Simulation summary

When InScF₆ (R-3) is calculated with r2SCAN0, the cell volume per atom is 15.9 Å^3/atom.
We ran HSE06 with spin-orbit coupling where it matters, at 300 K on TaGa₂SbO₈ (P2/c) (carriers: electrons) and found that its HSE06 electron DOS mass is 0.46 mₑ.
We ran DFT-r2SCAN on the Zr₂Si₃Se (010) surface (Cmcm) and found that its electron work function is 4.89 eV.
We ran DFT-HSE06 on GaCrRh2O6 (C2/c) and found that its magnetic moment is 0.00 μB/atom.